DFT results

| compound | space group | system | method | remark | log10 of the diffusion coefficient in m²/s at 100 °C | log10 of the diffusion coefficient in m²/s at 400 °C | log10 of the diffusion coefficient in m²/s at 800 °C | activation energy for diffusion from the Arrhenius slope at 400 °C [eV] | log₁₀[D₀/(m² s⁻¹)] at 400 °C |
|---|---|---|---|---|---|---|---|---|---|
| CuAl2 | I4/mcm | H migration by the interstitial mechanism, no tunneling, in the fastest direction, along [001] | RPBE + harmonic transition-state theory on rescaled r²SCAN geometries and vibrations | not checked against measurements; in at least one functional the barrier is too small to resolve; rough, as the barrier is comparable to kT | -7.6 | -7.5 | -7.4 | 0.02 | -7.3 |
| titanium disilicide | Fddd, orthorhombic | $\mathrm{H_{i}}$ diffusion, no tunneling, with a the shortest axis and c the longest, in the slowest direction, along [100] | r²SCAN + harmonic transition-state theory | not checked against measurements | -12.2 | -9.7 | -8.6 | 0.41 | -6.6 |